Calculated properties

Al3 Zr2 (Fdd2), r²SCAN geometry, c < a < b setting; LAK + Boltzmann transport with a constant mean free path (remark: not checked against measurements); transverse orbital magnetoresistance Δρ/ρ (averaged over three axes, with field times mean free path at 100 T nm) 1.5 %; transverse orbital magnetoresistance Δρ/ρ (averaged over three axes, with field times mean free path at 1000 T nm) 42 %; longitudinal orbital magnetoresistance Δρ/ρ (averaged over three axes, with field times mean free path at 100 T nm) 0.51 %; longitudinal orbital magnetoresistance Δρ/ρ (averaged over three axes, with field times mean free path at 1000 T nm) 15 %